Q: What does HSE give for Fe on Si's site in diamond cubic Si (space group Fd-3m) (charge +1, spin 3/2, about Cs symmetry, nucleus: Si with 4 Si at 2.36 to 2.38 Å, 3.8 Å from the atom with the most spin, mean of 2 alike) (remark: not fully relaxed; may be spin-contaminated; not a gapped ground state in this method; sensitive to the k-mesh; the isotropic part lacks core polarization)?
A: The isotropic ²⁹Si hyperfine coupling a is -2.78 MHz and the axial ²⁹Si hyperfine coupling b (A∥ = a + 2b) is 0.69 MHz.